First-principles data

Q: What does HSE06 give for interstitial O in amorphous InGaZnO4 (cooled at 270 K/ps) (at a site where it rests at charge 0 as a peroxide ion, with O bonded to Ga at 1.84 Å, Zn at 2.01 Å, and O bonded to In at 2.13 Å, Fermi level at the conduction band minimum, against ½O2) (remark: a learned potential made the glass; not checked against measurements, and a related check on crystals missed; one site in one model)?
A: The formation energy of the defect in the -2 charge state is -1.17 eV.

Q: What does optB88-vdW//rev-vdW-DF2 give for SiHI$_{2}$ on Ni/Si-terminated NiSi(111) + 1.3 iPr-amd/nm² precoverage (1.54 nm² cell, iPr-amd: N,N'-diisopropylacetamidinate) (remark: the same calculation in rev-vdW-DF2 missed its lab check on clean surfaces)?
A: The E$_{form}$ (ref. HI(g), SiH$_{4}$(g), H$_{2}$(g)) is -2.67 eV.

Task: estimate the r²SCAN result for interstitial hydrogen close to the interface between HfO$_{2}$ and GaAs(110) (5.4 Å into the amorphous HfO2 from interface 1, the upper (110) face of GaAs against HfO2, bonded to 1 O at charge +1, bonded to 2 Hf at charge -1, Fermi level at the VBM of GaAs, against H2 molecules) (remark: one site in one model; not checked against measurements).
Answer: formation energy, charge state +1 0.71 eV and formation energy, charge state -1 0.45 eV

Task: estimate the optB88-vdW//rev-vdW-DF2 result for Ir(MeCp) adsorbed on Ir(111) precovered with 3.7 N per nm² (1.61 nm² cell) (remark: the same calculation in rev-vdW-DF2 missed its lab check on clean surfaces).
Answer: ΔE$_{f}$ (vs. Ir(s), CH$_{4}$(g), H$_{2}$(g)) 5.24 eV

Q: What does r²SCAN give for near-interface Zn_Hf in an a-HfO$_{2}$/a-In$_{3}$GaZn$_{2}$O$_{8}$ stack (2.0 Å into the amorphous HfO2 from interface 1, at a site bonded to 8 O, Fermi level at the VBM of amorphous In3GaZn2O8, against hcp Zn and hcp Hf) (remark: one site in one model; includes a wider rearrangement of the stack; not converged with the cell's size; not checked against measurements)?
A: The formation energy, charge state -1 is 9.39 eV and the formation energy, charge state -2 is 9.85 eV.

Q: What does r2SCAN+rVV10//rev-vdW-DF2 give for HCOO on PF$_{3}$/Mo(110) at a precoverage of 3.6 PF$_{3}$/nm² (1.12 nm² cell) (remark: the same calculation in rev-vdW-DF2 missed its lab check on clean surfaces)?
A: The E$_{form}$ (ref. H$_{2}$O(g), CH$_{4}$(g), H$_{2}$(g)) is -0.15 eV and the adsorption energy difference from the bare surface (positive if weaker) is -0.04 eV.

Q: What does RPBE//rev-vdW-DF2 give for PF_ads on rhodium (100) (remark: the same calculation in rev-vdW-DF2 missed its lab check)?
A: The E$_{form}$ (ref. HF(g), PH$_{3}$(g), H$_{2}$(g)) is -2.88 eV.

Q: What does optB88-vdW//rev-vdW-DF2 give for SiH$_{2}$Cl on Ni-terminated δ-Ni$_{2}$Si(100) (b < a < c setting) with 5.7 CO nm⁻² preadsorbed (1.05 nm² cell) (remark: the same calculation in rev-vdW-DF2 missed its lab check on clean surfaces; the layer rearranges into a higher form than its reference, and a lower one may exist)?
A: The E$_{form}$ (ref. SiH$_{4}$(g), HCl(g), H$_{2}$(g)) is -1.97 eV and the adsorption energy difference from the bare surface (positive if weaker) is 0.54 eV.

Q: What does rev-vdW-DF2 give for cyclo[CCCH2CHCHCHCHCH2] adsorbed on Al/Cu-terminated θ-CuAl2(101) (remark: this method missed its lab check)?
A: The reaction energy of formation from gaseous CH$_{4}$ and gaseous H$_{2}$ is 9.20 eV.

Task: estimate the HISS result for V_O near the interface of nitrided SiO$_{2}$ on Si(001) (1.1 Å into the amorphous SiO2 from interface 1, at a site bonded to 2 Si, Fermi level at the VBM of Si, against O2 molecules) (remark: one site in one model; not checked against measurements).
Answer: formation energy, charge state +2 8.15 eV, formation energy, charge state +1 8.05 eV and formation energy, charge state 0 5.80 eV

Task: estimate the r²SCAN result for interstitial hydrogen near the interface of an Al$_{2}$O$_{3}$ layer on In-terminated InP(001) (0.7 Å into the amorphous Al2O3 from interface 2, the lower cation-terminated (001) face of InP against Al2O3, bonded to 1 O at charge +1, bonded to 1 In at charge -1, Fermi level at the VBM of InP, against H2 molecules) (remark: one site in one model; the H stays a proton, with its electrons on the stack's own atoms; not checked against measurements).
Answer: formation energy, charge state 0 0.90 eV

Task: estimate the optB88-vdW//rev-vdW-DF2 result for Mo(CH3NCH2)(N(CH3)2) adsorbed on Si-terminated Mo3Si(110) precovered with 14.8 Si per nm² (1.35 nm² cell) (remark: the same calculation in rev-vdW-DF2 missed its lab check on clean surfaces; the surface itself rearranges; the layer has a lower arrangement that the search missed).
Answer: energy of formation from Mo(s), CH$_{4}$(g), NH$_{3}$(g) and H$_{2}$(g) 2.87 eV and adsorption energy difference from the bare surface (positive if weaker) 0.40 eV

Task: estimate the RPBE//rev-vdW-DF2 result for Si-terminated TaSi$_{2}$(10$\bar{1}$2) with 11.8 Si per nm² preadsorbed plus adsorbed atomic H (1.53 nm² cell) (remark: the same calculation in rev-vdW-DF2 missed its lab check on clean surfaces).
Answer: energy of formation from H$_{2}$(g) -0.51 eV and adsorption energy difference from the bare surface (positive if weaker) -0.29 eV

Task: estimate the optB88-vdW//rev-vdW-DF2 result for RhCl_ad on the RhAl(110) facet terminated by both Al and Rh and already bearing Al(CH$_{3}$) at a surface density of 6.9 nm⁻² (1.01 nm² cell) (remark: the same calculation in rev-vdW-DF2 missed its lab check on clean surfaces; an adsorbed state may be short-lived).
Answer: ΔE$_{f}$ (vs. Rh(s), HCl(g), H$_{2}$(g)) -2.22 eV and adsorption energy difference from the bare surface (positive if weaker) -1.93 eV

Task: estimate the HISS result for an As vacancy near the interface of Al2O3 on In-terminated InAs(001) (8.2 Å into the InAs from interface 2, the lower cation-terminated (001) face of InAs against Al2O3, at a site bonded to 4 In, Fermi level at the VBM of InAs, against grey As) (remark: one site in one model; not checked against measurements).
Answer: formation energy, charge state +3 2.12 eV, formation energy, charge state +2 2.54 eV, formation energy, charge state +1 2.45 eV, formation energy, charge state 0 3.39 eV and formation energy, charge state -1 4.15 eV

Task: estimate the HISS result for H_i at the Si$_{3}$N$_{4}$/GaN interface for both polarities of GaN (2.5 Å into the GaN from interface 2, the N face, (000-1), of GaN against Si3N4, bonded to 1 N at charge +1, bonded to 2 Ga at charge -1, Fermi level at the VBM of GaN, against H2 molecules) (remark: one site in one model; the H stays a proton, with its electrons on the stack's own atoms; not checked against measurements).
Answer: formation energy, charge state 0 1.64 eV

Q: What does rev-vdW-DF2 give for SiH2Cl adsorbed on Si-terminated NbSi2(10-12) precovered with 7.8 CH3 per nm² (1.53 nm² cell) (remark: this method missed its lab check on clean surfaces; the surface itself rearranges; the layer rearranges into a higher form than its reference, and a lower one may exist; may include a further rebuilding of the surface)?
A: The E$_{form}$ (ref. SiH$_{4}$(g), HCl(g), H$_{2}$(g)) is -1.10 eV and the adsorption energy difference from the bare surface (positive if weaker) is 0.69 eV.

Task: estimate the r2SCAN+rVV10//rev-vdW-DF2 result for SiH$_{2}$I/iPr-dad-covered CoSi$_{2}$(111) (Si-terminated, 0.7 iPr-dad/nm²) (1.49 nm² cell, iPr-dad: 1,4-diisopropyl-1,4-diazabutadiene) (remark: the same calculation in rev-vdW-DF2 missed its lab check on clean surfaces).
Answer: E$_{form}$ (ref. SiH$_{4}$(g), HI(g), H$_{2}$(g)) -2.19 eV

Task: estimate the HSE06 (relaxed in HSE06) result for interstitial O in amorphous Ga-Zn oxide (Ga:Zn = 2:1) (mean over sites, Fermi level at the conduction band minimum, against ½O2) (remark: a learned potential made the glass; not checked against measurements, and a related check on crystals missed).
Answer: formation energy of the defect in the 0 charge state 1.09 eV, formation energy of the defect in the -1 charge state -0.18 eV and formation energy of the defect in the -2 charge state -2.18 eV

Task: estimate the HSE06 result for O_i near the a-SiO$_{2}$/a-InGaZnO$_{4}$ interface (1.8 Å into the amorphous SiO2 from interface 1, bonded to 2 Si at charge +2, bonded to 2 Si at charge -2, Fermi level at the VBM of amorphous InGaZnO4, against O2 molecules) (remark: one site in one model; includes a wider rearrangement of the stack; the defect moves or rebonds away from this site; not converged with the cell's size; an unsure charge correction; its depth differs with its charge; not checked against measurements).
Answer: formation energy, charge state +2 -0.56 eV

Task: estimate the HISS result for O_i near the a-ZrO$_{2}$/a-Al$_{2}$O$_{3}$ interface (2.7 Å into the amorphous Al2O3 from interface 1, bonded to 1 Al + 1 O at charge +2, bonded to 2 Al + 1 Zr at charge -2, Fermi level at the VBM of amorphous ZrO2, against O2 molecules) (remark: one site in one model; its depth differs with its charge; not checked against measurements).
Answer: formation energy, charge state -2 5.76 eV

Q: What does HSE06 give for an interstitial C defect in the near-interface region of an Al$_{2}$O$_{3}$/4H-SiC(0001) stack (0.5 Å into the amorphous Al2O3 from interface 2, the C face, (000-1), of 4H-SiC against Al2O3, bonded to 1 C + 3 Si at charge +2, bonded to 2 Al + 1 C + 1 Si at charge -4, Fermi level at the VBM of 4H-SiC, against graphite) (remark: one site in one model; includes a wider rearrangement of the stack; involves a charge that breaks a bond of the interface's own; the defect moves or rebonds away from this site; not checked against measurements)?
A: The formation energy, charge state -4 is 10.79 eV.

Q: What does RPBE//rev-vdW-DF2 give for CH$_{2}$CH$_{2}$I on the methylcyclopentadienyl-modified Ru(0001) slab (initial MeCp surface density 1.9 per nm²) (1.59 nm² cell) (remark: the same calculation in rev-vdW-DF2 missed its lab check on clean surfaces; an adsorbed state may be short-lived)?
A: The E$_{form}$ (ref. CH$_{4}$(g), HI(g), H$_{2}$(g)) is 2.23 eV.

Q: What does RPBE//rev-vdW-DF2 give for H(ads) on Al$_{3}$Ti(110) (Al termination, C precoverage 10.7 nm⁻²) (1.4 nm² cell) (remark: the same calculation in rev-vdW-DF2 missed its lab check on clean surfaces; the surface itself rearranges; the layer rearranges into a lower form than its reference; the layer has a lower arrangement that the search missed; may include a further rebuilding of the surface)?
A: The energy of formation from H$_{2}$(g) is -0.61 eV and the adsorption energy difference from the bare surface (positive if weaker) is -0.63 eV.

Task: estimate the HSE06 result for H interstitial close to the Ge(001)/SiO$_{2}$ interface (2.4 Å into the amorphous SiO2 from interface 2, bonded to 1 O at charge +1, bonded to 1 H at charge -1, Fermi level at the VBM of Ge, against H2 molecules) (remark: one site in one model; the defect moves or rebonds away from this site; not checked against measurements).
Answer: formation energy, charge state 0 0.80 eV and formation energy, charge state -1 0.66 eV

Task: estimate the HSE06 result for O interstitial close to the Si(001)/HfSiO$_{4}$ interface (0.5 Å into the Si from interface 2, the lower (001) face of Si against HfSiO4, bonded to 2 Si at charge 0, Fermi level at the VBM of Si, against O2 molecules) (remark: one site in one model; not checked against measurements).
Answer: formation energy, charge state 0 -4.24 eV

Q: What does HISS give for an As vacancy near the interface of pseudomorphic In$_{0.5}$Al$_{0.5}$As on In$_{0.5}$Ga$_{0.5}$As(001) (5.1 Å into the In0.5Al0.5As from interface 1, at a site bonded to 2 Al + 2 In, Fermi level at the VBM of In0.5Ga0.5As, against grey As) (remark: one site in one model; includes a wider rearrangement of the stack; not checked against measurements)?
A: The formation energy, charge state -2 is 6.37 eV.

Q: What does r2SCAN+rVV10//rev-vdW-DF2 give for CH3NCH adsorbed on Al-terminated D023-ZrAl3(110) (remark: the same calculation in rev-vdW-DF2 missed its lab check)?
A: The E$_{form}$ (ref. CH$_{4}$(g), NH$_{3}$(g), H$_{2}$(g)) is 1.95 eV.

Task: estimate the r²SCAN result for interstitial H near the SiO$_{2}$ interfaces with the +c and −c polar faces of 4H-SiC (interface model 3) (2.3 Å into the 4H-SiC from interface 2, the C face, (000-1), of 4H-SiC against SiO2, bonded to 1 C at charge +1, bonded to 3 Si at charge -1, Fermi level at the VBM of 4H-SiC, against H2 molecules) (remark: one site in one model; its depth differs with its charge; not checked against measurements).
Answer: formation energy, charge state -1 3.88 eV

Task: estimate the HSE06 result for an In vacancy near the interface of pseudomorphic In$_{0.5}$Ga$_{0.5}$As on InP(001) (2.2 Å into the In0.5Ga0.5As from interface 1, at a site bonded to 4 As, Fermi level at the VBM of In0.5Ga0.5As, against tetragonal In) (remark: one site in one model; the defect moves or rebonds away from this site; a hybrid's energy for a metal is a doubtful reference; not checked against measurements).
Answer: formation energy, charge state +3 2.87 eV, formation energy, charge state +2 3.01 eV and formation energy, charge state +1 2.61 eV

Task: estimate the r²SCAN result for O_i near the a-HfO$_{2}$/a-InGa$_{3}$Zn$_{2}$O$_{8}$ interface (3.4 Å into the amorphous HfO2 from interface 2, bonded to 2 Hf + 1 O at charge +2, bonded to 3 Hf at charge -2, Fermi level at the VBM of amorphous InGa3Zn2O8, against O2 molecules) (remark: one site in one model; not converged with the cell's size; not checked against measurements).
Answer: formation energy, charge state +2 0.50 eV

Q: What does optB88-vdW//rev-vdW-DF2 give for Al(CH$_{3}$CH(CH$_{2}$)CH$_{3}$)(CH$_{2}$CHCH$_{2}$) adsorbed on Al-terminated NiAl(100) (remark: the same calculation in rev-vdW-DF2 missed its lab check)?
A: The ΔE$_{f}$ (vs. Al(s), CH$_{4}$(g), H$_{2}$(g)) is 3.10 eV.